DFT results

We ran DFT (r2SCAN) on a neutral vacancy on the Al sublattice in Y3PtAl3Ge2 (P-62m) (Al-rich chemical potentials) and found that its formation energy is 0.88 eV.